With r2SCAN, we obtain for Al$_{4}$Os$_{6}$Ru$_{4}$Ti$_{4}$CsAs$_{2}$ (I4/mmm) a bulk modulus of 101 GPa.
Calculations on Ti$_{2}$MgCN$_{2}$ (P$\bar{3}$m1) with r2SCAN yield a bulk modulus of 229 GPa.
With r2SCAN, we obtain for Cu$_{3}$Sb (P4/nmm) a bulk modulus of 38 GPa.
With PBEsol, we obtain for Bi$_{4}$Pt$_{3}$Pd (P$\bar{3}$m1) a bulk modulus of 118 GPa.
Calculations on Sn$_{2}$Ca$_{3}$O$_{7}$ (Amm2) with r2SCAN yield a bulk modulus of 139 GPa.
With r2SCAN, we obtain for Ca$_{2}$OTe (P4/nmm) a bulk modulus of 57 GPa.
Calculations on Mo$_{2}$Sc$_{3}$Si$_{3}$ (P6$_{3}$/mcm) with r2SCAN yield a bulk modulus of 147 GPa.
With r2SCAN, we obtain for Mg$_{4}$Sr$_{3}$Si$_{4}$ (I4/mmm) a bulk modulus of 49 GPa.
With r2SCAN+U+rVV10, we obtain for MnGaAsF$_{12}$ (P1) a bulk modulus of 25 GPa.
Calculations on Ta2B2Bi (Pmmn) with r2SCAN yield a bulk modulus of 74 GPa.
With r2SCAN+U, we obtain for Fe8Sb2O15 (R32) a bulk modulus of 46 GPa.
With r2SCAN, we obtain for BaO (P6$_{3}$/mmc) a bulk modulus of 74 GPa. As measured, BaO (rock salt, Fm-3m) has a bulk modulus of 73.97 GPa (296 K, adiabatic, Hill average of single-crystal constants, ultrasonic pulse).
With r2SCAN, we obtain for AlInCd$_{4}$Mg$_{12}$Tl$_{2}$Se$_{18}$ (Pm) a bulk modulus of 46 GPa.
Calculations on NaLiGe (R-3m) with r2SCAN+rVV10 yield a bulk modulus of 26 GPa.
Calculations on CdNa$_{2}$GeO$_{4}$ (I$\bar{4}$2m) with r2SCAN yield a bulk modulus of 80 GPa.
Calculations on Os$_{3}$Ce$_{2}$Si (R$\bar{3}$m) with r2SCAN yield a bulk modulus of 191 GPa.
Calculations on CuSc7Zr4N12 (R-3m) with r2SCAN yield a bulk modulus of 213 GPa.
With r2SCAN, we obtain for CsLa7Ge3Te5 (P21/m) a bulk modulus of 45 GPa.
Calculations on Ga$_{4}$Sc$_{2}$O$_{9}$ (P$\bar{3}$c1) with r2SCAN yield a bulk modulus of 216 GPa.
Calculations on Zn$_{5}$OS$_{4}$ (P1) with r2SCAN yield a bulk modulus of 83 GPa.
With r2SCAN, we obtain for MoW$_{2}$Lu (P4/nmm) a bulk modulus of 140 GPa.
Calculations on BiNiO4 (I41md) with r2SCAN yield a bulk modulus of 151 GPa.
Calculations on full-Heusler VCo$_{2}$Si with r2SCAN yield a bulk modulus of 242 GPa.
With r2SCAN+rVV10, we obtain for CdSmRaPSe$_{2}$ (Cmcm) a bulk modulus of 47 GPa.
Calculations on MgCs$_{2}$Te$_{2}$ (Ibam) with r2SCAN+rVV10 yield a bulk modulus of 17 GPa.
Calculations on Na4Pt4Cu3Ag (C2/m) with r2SCAN yield a bulk modulus of 96 GPa.
With r2SCAN, we obtain for Ga$_{2}$Pt$_{5}$Sc (I4/mmm) a bulk modulus of 209 GPa.
Calculations on NaGaOS (Cmc21) with r2SCAN+rVV10 yield a bulk modulus of 52 GPa.
Calculations on Y2RuO6 (P21/c) with r2SCAN yield a bulk modulus of 84 GPa.
With r2SCAN, we obtain for TiNb10VB24 (P-6m2) a bulk modulus of 283 GPa.
Calculations on L10 GaTi (P4/mmm) with r2SCAN yield a bulk modulus of 128 GPa.
Calculations on Pt$_{2}$Os (Immm) with r2SCAN yield a bulk modulus of 326 GPa.